We ran GGA-PBEsol on Al-substituted N site in an a-HfO<sub>2</sub> stack with TiN(001) electrodes on both sides and 5.2 more O per square nanometre (0.7 Å from the electrode's outer plane at interface 1, at a site bonded to 1 Hf + 5 Ti, 8.6×10¹³ per cm²) (remark: one site in one model; the defect moves or rebonds away from this site; includes another atom's leaving its site; includes a wider rearrangement of the stack; only its sign was checked against measurements) and found that its shift of the metal/oxide barrier for electrons (positive toward higher effective work function) is -0.52 eV.
When interstitial O in a heterostructure of monoclinic ZrO<sub>2</sub>(010) between TiN(001) electrodes carrying 5.5 extra O per square nanometre (2.5 Å from the electrode's outer plane at interface 1, 9.2×10¹³ per cm²) is calculated with HSE (remark: one site in one model; only its sign was checked against measurements), the shift of the metal/oxide barrier for electrons (positive toward higher effective work function) is 0.19 eV.
We ran GGA-PBEsol on interstitial hydrogen in an amorphous HfO<sub>2</sub> stack between Ti<sub>3</sub>AlC(001) electrodes (0.9 Å from the electrode's outer plane at interface 1, 7.2×10¹³ per cm²) (remark: one site in one model; the oxide holds a little charge at the Fermi level; only its sign was checked against measurements) and found that its shift of the metal/oxide barrier for electrons (positive toward higher effective work function) is 0.03 eV.
When the Si_Hf substitution in the TaN(001)/amorphous HfO<sub>2</sub>/TaN(001) sandwich (2.4 Å from the electrode's outer plane at interface 1, at a site bonded to 1 N + 6 O, 8.0×10¹³ per cm²) is calculated with GGA-PBEsol (remark: one site in one model; includes a wider rearrangement of the stack; only its sign was checked against measurements), the shift of the metal/oxide barrier for electrons (positive toward higher effective work function) is -0.01 eV.